Relaxed structures from a DFT study of Be on Ga's site in GaSb (F-43m)

They can include metastable forms, forms that only their symmetry keeps from distorting, and reference structures, such as a clean host or a free molecule. Many lattices were held, and may come from another functional. Learned potentials proposed many of the starting structures, and made any amorphous part.

A supercell with the defect (1 Be, 31 Ga and 32 Sb atoms, charge -1), relaxed in r2SCAN:
64
Lattice="0.0002 0 -12.2639 12.2651 0 -0.0002 0 -12.2653 0" pbc="T T T"
Ga 6.134 -12.262 -12.262
Ga 9.202 -9.203 -12.261
Ga 12.262 -6.134 -12.262
Sb 1.531 -10.732 -10.722
Sb 7.683 -10.744 -10.713
Sb 4.6 -7.668 -10.729
Sb 10.743 -7.684 -10.714
Sb 1.528 -4.588 -10.724
Sb 7.667 -4.6 -10.729
Sb 4.587 -1.528 -10.724
Sb 10.731 -1.532 -10.723
Ga 9.244 -12.238 -9.152
Ga 6.135 -9.203 -9.194
Ga 12.237 -9.244 -9.152
Ga 3.061 -6.131 -9.198
Ga 9.202 -6.136 -9.195
Ga 6.131 -3.061 -9.198
Ga 0.021 -3.032 -9.166
Ga 3.031 -0.022 -9.166
Sb 4.59 -10.733 -7.664
Sb 1.531 -7.674 -7.665
Sb 7.683 -7.683 -7.654
Sb 4.591 -4.592 -7.662
Sb 10.732 -4.591 -7.664
Sb 7.674 -1.532 -7.666
Sb 1.435 -1.436 -7.587
Sb 10.848 -10.849 -7.548
Ga 9.244 -9.244 -6.16
Ga 3.027 -3.027 -6.173
Ga 3.031 -9.23 -6.11
Ga -0.001 -6.132 -6.132
Ga 6.134 -6.134 -6.135
Ga 9.23 -3.032 -6.11
Be 0.024 -0.024 -6.107
Ga 6.132 0.001 -6.133
Sb 1.436 -10.81 -4.696
Sb 10.81 -1.436 -4.697
Sb 7.674 -10.731 -4.601
Sb 4.587 -7.672 -4.604
Sb 10.731 -7.674 -4.601
Sb 1.525 -4.58 -4.606
Sb 7.672 -4.587 -4.604
Sb 4.579 -1.526 -4.606
Ga 3.027 -12.224 -3.105
Ga 0.022 -9.23 -3.101
Ga 6.131 -9.199 -3.071
Ga 3.055 -6.124 -3.077
Ga 9.199 -6.131 -3.071
Ga 6.124 -3.055 -3.077
Ga 12.223 -3.027 -3.105
Ga 9.231 -0.022 -3.101
Sb 1.525 -1.526 -1.553
Sb 4.591 -10.735 -1.541
Sb 10.733 -10.733 -1.542
Sb 1.528 -7.672 -1.545
Sb 7.667 -7.668 -1.532
Sb 4.594 -4.595 -1.538
Sb 10.734 -4.592 -1.541
Sb 7.672 -1.528 -1.545
Ga 3.061 -9.199 -0.002
Ga 6.129 -6.129 -0.003
Ga 3.055 -3.055 -0.008
Ga 9.199 -3.061 -0.002
Ga -0.001 0.001 0

A supercell with the defect (1 Be, 31 Ga and 32 Sb atoms, charge -1), relaxed in HSE06:
64
Lattice="0.0002 0 -12.2639 12.2651 0 -0.0002 0 -12.2653 0" pbc="T T T"
Ga 6.134 -12.263 -12.262
Ga 9.203 -9.203 -12.261
Ga 12.262 -6.134 -12.262
Sb 1.531 -10.732 -10.722
Sb 7.683 -10.743 -10.714
Sb 4.599 -7.667 -10.73
Sb 10.743 -7.683 -10.714
Sb 1.527 -4.586 -10.724
Sb 7.667 -4.6 -10.73
Sb 4.586 -1.528 -10.724
Sb 10.731 -1.532 -10.723
Ga 9.245 -12.238 -9.152
Ga 6.135 -9.203 -9.194
Ga 12.238 -9.246 -9.151
Ga 3.061 -6.131 -9.197
Ga 9.203 -6.136 -9.194
Ga 6.131 -3.061 -9.197
Ga 0.023 -3.029 -9.163
Ga 3.029 -0.023 -9.163
Sb 4.589 -10.733 -7.664
Sb 1.531 -7.675 -7.665
Sb 7.682 -7.683 -7.654
Sb 4.59 -4.59 -7.662
Sb 10.732 -4.59 -7.665
Sb 7.674 -1.532 -7.666
Sb 1.431 -1.431 -7.58
Sb 10.85 -10.851 -7.547
Ga 9.245 -9.246 -6.159
Ga 3.026 -3.026 -6.172
Ga 3.029 -9.234 -6.109
Ga -0.001 -6.132 -6.132
Ga 6.134 -6.134 -6.135
Ga 9.233 -3.029 -6.109
Be 0.022 -0.021 -6.11
Ga 6.132 0.001 -6.133
Sb 1.431 -10.817 -4.701
Sb 10.816 -1.431 -4.701
Sb 7.674 -10.732 -4.601
Sb 4.586 -7.673 -4.604
Sb 10.731 -7.675 -4.601
Sb 1.525 -4.58 -4.606
Sb 7.673 -4.586 -4.605
Sb 4.58 -1.526 -4.606
Ga 3.026 -12.225 -3.106
Ga 0.023 -9.234 -3.103
Ga 6.131 -9.2 -3.071
Ga 3.055 -6.125 -3.077
Ga 9.199 -6.132 -3.072
Ga 6.125 -3.055 -3.077
Ga 12.225 -3.026 -3.106
Ga 9.233 -0.023 -3.103
Sb 1.525 -1.526 -1.552
Sb 4.59 -10.735 -1.542
Sb 10.732 -10.733 -1.543
Sb 1.527 -7.673 -1.546
Sb 7.667 -7.667 -1.533
Sb 4.594 -4.594 -1.538
Sb 10.734 -4.59 -1.542
Sb 7.673 -1.528 -1.546
Ga 3.061 -9.2 -0.001
Ga 6.129 -6.129 -0.003
Ga 3.055 -3.055 -0.008
Ga 9.199 -3.061 -0.001
Ga -0.001 0.001 0

A supercell with the defect (1 Be, 31 Ga and 32 Sb atoms, charge -1), relaxed in PBEsol:
64
Lattice="0.0002 0 -12.2639 12.2651 0 -0.0002 0 -12.2653 0" pbc="T T T"
Ga 6.135 -12.262 -12.261
Ga 9.203 -9.203 -12.259
Ga 12.262 -6.135 -12.261
Sb 1.531 -10.731 -10.722
Sb 7.686 -10.746 -10.711
Sb 4.6 -7.668 -10.729
Sb 10.745 -7.686 -10.711
Sb 1.527 -4.585 -10.724
Sb 7.667 -4.601 -10.73
Sb 4.585 -1.527 -10.725
Sb 10.73 -1.532 -10.723
Ga 6.137 -9.203 -9.194
Ga 3.06 -6.131 -9.198
Ga 9.203 -6.137 -9.194
Ga 6.13 -3.061 -9.198
Ga 0.021 -3.03 -9.164
Ga 3.03 -0.022 -9.164
Ga 9.249 -12.239 -9.147
Ga 12.238 -9.25 -9.147
Sb 4.59 -10.733 -7.664
Sb 1.531 -7.675 -7.666
Sb 7.685 -7.686 -7.651
Sb 4.59 -4.591 -7.663
Sb 10.732 -4.591 -7.665
Sb 7.674 -1.532 -7.666
Sb 1.428 -1.429 -7.584
Sb 10.86 -10.862 -7.537
Ga 9.249 -9.25 -6.159
Ga 3.025 -3.026 -6.177
Ga 3.03 -9.233 -6.11
Ga -0.001 -6.133 -6.132
Ga 6.135 -6.135 -6.135
Ga 9.233 -3.03 -6.111
Be 0.031 -0.03 -6.1
Ga 6.132 0 -6.132
Sb 1.429 -10.813 -4.703
Sb 10.813 -1.429 -4.704
Sb 7.674 -10.731 -4.601
Sb 4.585 -7.672 -4.605
Sb 10.73 -7.675 -4.601
Sb 1.523 -4.577 -4.609
Sb 7.672 -4.585 -4.605
Sb 4.576 -1.524 -4.609
Ga 3.026 -12.22 -3.106
Ga 0.022 -9.233 -3.102
Ga 6.131 -9.198 -3.071
Ga 3.053 -6.122 -3.079
Ga 9.198 -6.131 -3.072
Ga 6.122 -3.053 -3.079
Ga 12.22 -3.026 -3.107
Ga 9.233 -0.022 -3.102
Sb 1.523 -1.524 -1.556
Sb 4.591 -10.735 -1.541
Sb 10.732 -10.733 -1.543
Sb 1.527 -7.672 -1.547
Sb 7.667 -7.668 -1.532
Sb 4.593 -4.593 -1.54
Sb 10.734 -4.591 -1.542
Sb 7.672 -1.527 -1.547
Ga 3.06 -9.198 -0.002
Ga 6.128 -6.128 -0.004
Ga 3.053 -3.053 -0.01
Ga 9.198 -3.061 -0.002
Ga -0.001 0 0

A supercell with the defect (1 Be, 31 Ga and 32 Sb atoms, charge -1), relaxed in RPBE:
64
Lattice="0.0002 0 -12.2639 12.2651 0 -0.0002 0 -12.2653 0" pbc="T T T"
Ga 6.136 -12.262 -12.26
Ga 9.202 -9.203 -12.259
Ga 12.262 -6.135 -12.261
Sb 1.532 -10.73 -10.722
Sb 7.688 -10.747 -10.708
Sb 4.601 -7.667 -10.73
Sb 10.746 -7.689 -10.709
Sb 1.527 -4.584 -10.723
Sb 7.667 -4.601 -10.73
Sb 4.583 -1.527 -10.723
Sb 10.73 -1.533 -10.722
Ga 6.137 -9.203 -9.194
Ga 3.06 -6.131 -9.199
Ga 9.202 -6.137 -9.195
Ga 6.13 -3.061 -9.199
Ga 0.022 -3.027 -9.161
Ga 3.027 -0.023 -9.161
Ga 9.254 -12.237 -9.143
Ga 12.236 -9.255 -9.142
Sb 4.59 -10.733 -7.665
Sb 1.531 -7.675 -7.667
Sb 7.688 -7.689 -7.651
Sb 4.59 -4.591 -7.662
Sb 10.732 -4.591 -7.665
Sb 7.674 -1.532 -7.667
Sb 1.418 -1.419 -7.574
Sb 10.872 -10.874 -7.524
Ga 9.254 -9.255 -6.161
Ga 3.022 -3.022 -6.18
Ga 3.027 -9.236 -6.109
Ga 0 -6.133 -6.132
Ga 6.136 -6.135 -6.135
Ga 9.236 -3.027 -6.109
Be 0.032 -0.031 -6.099
Ga 6.133 0 -6.132
Sb 1.419 -10.823 -4.713
Sb 10.823 -1.419 -4.713
Sb 7.674 -10.731 -4.6
Sb 4.584 -7.673 -4.605
Sb 10.73 -7.675 -4.6
Sb 1.523 -4.575 -4.609
Sb 7.673 -4.584 -4.605
Sb 4.574 -1.524 -4.609
Ga 3.022 -12.217 -3.11
Ga 0.023 -9.236 -3.105
Ga 6.13 -9.198 -3.072
Ga 3.052 -6.121 -3.08
Ga 9.197 -6.131 -3.072
Ga 6.121 -3.052 -3.08
Ga 12.217 -3.022 -3.11
Ga 9.236 -0.023 -3.105
Sb 1.523 -1.524 -1.558
Sb 4.59 -10.735 -1.542
Sb 10.732 -10.733 -1.542
Sb 1.527 -7.673 -1.548
Sb 7.667 -7.667 -1.531
Sb 4.592 -4.593 -1.54
Sb 10.734 -4.591 -1.542
Sb 7.673 -1.527 -1.549
Ga 3.06 -9.197 -0.002
Ga 6.127 -6.128 -0.005
Ga 3.052 -3.052 -0.011
Ga 9.197 -3.061 -0.002
Ga 0 0 0.001
